| Compound | Space group | System | Functional | Remark | Result |
|---|---|---|---|---|---|
| gas-phase dissociative ionization e⁻ + Sn(allyl)2 → Sn(allyl) + allyl⁺ + 2 e⁻ | - | - | r2SCAN-D4//ωB97X-D3(BJ) | not checked against measurements | thermodynamic energy threshold E_thr at 0 K 9.87 eV |
| gas-phase negative ion formation via e⁻ + TaOBr2 → TaBr2 + O⁻ | - | - | CCSD(T)//ωB97X-D3(BJ) | not checked against measurements; a ground state's spin is unsure | thermodynamic energy threshold E_thr at 0 K 6.77 eV |
| SiI3OC(CH3)(CHC(CH3)(O))* → SiI2OC(CH3)(CHC(CH3)(O))* + I* on the Si-terminated (011) surface of MnP-type RhSi (b < a < c) | - | - | RPBE//rev-vdW-DF2 | a lower, chelated state may have been missed | activation energy from the adsorbed reactant 0.32 eV |
| ZrBr | R-3m | - | r2SCAN + Boltzmann transport with electron-phonon scattering | this method missed its lab check on Hall coefficients for a constant mean free path; without dispersion, so weakly bound layers or chains may lie too far apart; its Fermi surface is small, so slight doping could change this greatly; it has a gap, or nearly one, in some functional, so may be no metal; so anisotropic that a polycrystal's value can lie far from the mean; numerically unsure, as it hardly conducts in one direction; may not be converged | ordinary low-field Hall coefficient R_H for B ∥ a at 295 K (negative for electrons) 285 ×10⁻¹⁰ m³/C; weak-field ordinary Hall constant at 295 K for a c-axis field (positive if hole-like) 598 ×10⁻¹⁰ m³/C; directional mean of the ordinary Hall coefficient for ω_cτ ≪ 1 at 295 K (R_H < 0 for electrons) 389 ×10⁻¹⁰ m³/C |
| substrate-free ZrO2 film 6 cation layers thick, cut parallel to the (010) plane of the non-polar Pbcn crystal | - | indexed on a 5.0 × 5.6 × 5.2 Å cell, bare | r2SCAN+rVV10 | not checked against measurements; the Pbcn crystal isn't quite a minimum; the film left that phase as it relaxed, and what it became depends on the search | mean effective coordination number CN_eff for cation plane 1 from the top surface and its counterpart from the bottom surface 4.6; mean effective coordination number CN_eff for cation plane 2 from the top surface and its counterpart from the bottom surface 5.7; mean effective coordination number CN_eff for cation plane 3 from the top surface and its counterpart from the bottom surface 6.1 |
| H-decorated N dangling bond at an Si–N–Si site close to the Si2N2O-on-Si(001) interface | - | 0.4 Å into the amorphous Si2N2O from interface 1 | HSE06 hybrid DFT | one site in one model; a metastable level; a lower structure may be missing; its depth differs with its charge; this method missed its lab check | thermodynamic transition level ε(+2/+1) relative to the Si valence band maximum 0.12 eV |
| pristine copper (111) surface | - | one impact of a neutral 35 eV Ar atom, incident along the normal, on a line that passes 0.71 Å from Cu at the top and 1.90 Å from Cu at the top, slab at 0 K | r2SCAN molecular dynamics | not checked against measurements; a longer run might end differently; one trajectory, not a mean | number of substrate bonds left broken 0.00 |
| bond scission in a free Ir(CO)2 molecule to form Ir(CO) and CO | - | - | ωB97M-V//ωB97X-D3(BJ) | not checked against measurements | bond strength (BDE, 0 K) 1.97 eV |
| SiHF adsorbed on Si-terminated hexagonal MoSi2(10-11) | - | - | RPBE//rev-vdW-DF2 | the same calculation in rev-vdW-DF2 missed its lab check | formation energy relative to HF(g), SiH4(g) and H2(g) -1.39 eV |
| gas-phase oxidative addition Mo(CH2CHCH2)Cp(CO) + H2 → MoH2(CH2CHCH2)Cp(CO) | - | - | transition-state theory with Eckart tunneling on ωB97M-V//ωB97X-D3(BJ) | this method missed its lab check on rates; in ωB97M-V at 300 °C it's limited by collisions, so only an upper bound; overstated, as the saddle lies below the reactants; may be far slower at low pressure | base-10 logarithm of the high-pressure-limit probability of reaction per collision at 100 °C 0.0; base-10 logarithm of the high-pressure-limit probability of reaction per collision at 200 °C 0.0; base-10 logarithm of the high-pressure-limit probability of reaction per collision at 300 °C 0.0; base-10 logarithm of the high-pressure-limit probability of reaction per collision at 400 °C 0.0 |
| Mn substituting for W at the coincidence interface of tetragonal WSi2(110) with Ti-terminated TiN(111) | - | one solute atom per 0.71 nm², matched at 4:9 surface cells, rotated by 0.2°, TiN strained by 1.2% and 0.4% | r2SCAN meta-GGA | this method missed its lab check; an idealized interface, with no sites tried inside the TiN; the conductor would break within itself first | Rice-Wang strengthening energy per solute atom (positive = strengthening, negative = embrittling), solute remaining on the TiN surface 1.47 eV; change in work of separation per unit area, solute on the TiN fracture surface 0.33 J m⁻² |
| second transition state in the aqueous cleavage of the Ga-N bond of Ga(OH)2(H2O)-NHGa(OH)2(H2O) (a cluster model of GaN) by HF2⁻ with NH4⁺ | - | 3 further explicit waters, etchant at 1 mol/L, its parts already together, a path on which the metal first binds the new group; at this point: Ga-F forms | B3LYP-D4/C-PCM | - | Ga–N distance to the leaving group 1.950 Å; unsigned wavenumber of the imaginary mode 94 cm-1; interatomic distance r(Ga-F) for the developing bond 2.800 Å; angle θ between the incipient bond and the bond to the leaving group (LG) 84 deg |